Calculated properties

| compound | case | method | remark | shortest bond length Ir-Ir [Å] | longest bond length Ir-Ir [Å] | bond length Ir-C (to the adsorbate) [Å] | bond length Ir-B (to the adsorbate) [Å] |
|---|---|---|---|---|---|---|---|
| bare Ir(111) | surface Ir atom (bonded to 9 Ir, and to C and B of the adsorbate; 0.2 Å above the adsorbate-free surface's top heavy atom) beside reacted BMe3 (split into C2H6B (on Ir) and CH3 (on Ir)), coverage 0.98 per nm² | r2SCAN+rVV10 | other products may be lower | 2.69 | 2.84 | 2.12 | 2.28 |